HfTaZr2Nb4W4 (Pmm2) | LAK | density of states within about 0.4 eV of the Fermi level: 0.638 states/eV per atom
BaMgSi (P4/nmm), (100) surface, 6.9 Å film | WC (remark: doubtful: it includes the strain energy of another functional's geometry) | surface energy: 0.88 J/m2
(0001)-oriented Mg3Au surface (P63/mmc), film thickness 4.3 Å | AM05 | computed band gap: 0.00 eV
K4ZnAsP (R3m) | PET-OMat-S (machine-learned potential) | formation energy: -0.44 eV/atom
Cd2Hg3Se2Te3 (Cm) | MACE-MPA-0 (machine-learned potential) | shear modulus (Hill average): 13.51 GPa | Young's modulus (Hill average): 35.99 GPa | Poisson's ratio (Hill average): 0.332 | longitudinal speed of sound in a polycrystal: 2.850 km/s | transverse speed of sound in a polycrystal: 1.429 km/s | elastic Debye temperature: 146.8 K
ScHfFe4 (F-43m) | DFT (PBEsol) | lattice constant a: 6.857 Å
Li2TaNbO6 (R3) | GLLB-SC | computed band gap: 6.12 eV
InGaS3 (Cm), (010) surface, 3.8 Å film | PET-OMat-S (machine-learned potential) | surface energy: 0.26 J/m2
CrSn2 (P6222) | DFT (PBEsol) | lattice constant a: 5.236 Å | lattice constant c: 7.421 Å | density: 8.181 g/cm³ | mean distance to the nearest neighbour: 2.888 Å | shortest distance between two atoms: 2.888 Å
Ba2CaB2O6 (C2/m), (100) surface, 8.4 Å film | HSE06@PBE | computed band gap: 4.48 eV
As2Se3, Sb substituting for Se (SbSe) (site 3 of 3) in a sheet, 1 out of 18 | DFT (PBEsol) (remark: doubtful) | work function: 5.06 eV
In4Al2P5Sb (Pm) | PBE+D3 | volume: 25.4 Å³/atom